ordered W0.5Mo0.5S2 (space group Pmma, no. 51); r²SCAN+rVV10; compression modulus: 59 GPa
VB3 (space group R-3m, no. 166); r2SCAN; compression modulus: 230 GPa